tetragonal CsLuScCAs (space group P4mm), superlattice with 1/1 periodicity | PET-OMAD-S (machine-learned potential) | formation energy -0.4 eV/atom
monoclinic ordered Sn$_{0.5}$Ge$_{0.5}$Se$_{0.25}$S$_{0.25}$Te$_{0.5}$ (space group Pm), superlattice with 1/1 periodicity | rev-vdW-DF2 | formation energy -0.2 eV/atom
monoclinic ordered FeTe$_{0.5}$Se$_{0.5}$S (space group Pm), superlattice with 1/1 periodicity | MACE-MPA-0 (machine-learned potential) | formation energy -0.3 eV/atom
CdInAlS$_{4}$, 2D sheet | r²SCAN+rVV10 (remark: doubtful: it includes the strain energy of another functional's geometry) | formation energy -0.9 eV/atom
monoclinic ordered PbS$_{0.5}$Se$_{0.25}$Te$_{0.25}$ (space group Pm) | r2SCAN meta-GGA (remark: doubtful: it includes the strain energy of another functional's geometry) | formation energy -0.6 eV/atom
tetragonal Fe$_{2}$Ni$_{2}$Co (space group P4/n), superlattice with 2/2 periodicity | DFT (PBEsol) | formation energy 0.0 eV/atom
cubic SrNaIn$_{2}$ (space group Fm$\bar{3}$m) | r²SCAN+SOC (remark: doubtful: it includes the strain energy of another functional's geometry) | formation energy -0.3 eV/atom
rhombohedral MgSO (space group R3m) | MACE-MPA-0 (machine-learned potential) | formation energy -1.4 eV/atom
trigonal CuInI$_{4}$ (space group P3m1) | PBE+D3(BJ) | formation energy -0.5 eV/atom
trigonal H$_{2}$CaCdO$_{2}$Cl$_{2}$ (space group P3m1), superlattice with 1/1 periodicity | SevenNet-0 (machine-learned potential) | formation energy -1.7 eV/atom
monoclinic KLaHfTiO$_{6}$ (space group Pm), superlattice with 1/1 periodicity | optB88-vdW | formation energy -3.6 eV/atom
tetragonal ordered ZrGe$_{0.5}$Si$_{0.5}$S (space group P$\bar{4}$m2) | PW91 (remark: doubtful: it includes the strain energy of another functional's geometry) | formation energy -1.2 eV/atom
Zn3S2Se (space group R3) | DFT (PBEsol) | formation energy -0.8 eV/atom
trigonal ordered YAl$_{0.5}$Ga$_{0.5}$N$_{2}$ (space group P3m1), superlattice with 2/2 periodicity | DFT (PBEsol) | formation energy -1.1 eV/atom
TaNbSb4 (space group P2/c), 2 + 2 superlattice | DFT (PBEsol) | formation energy -0.3 eV/atom
ScAlN2 (space group C2/m) | DFT (PBEsol) | formation energy -1.6 eV/atom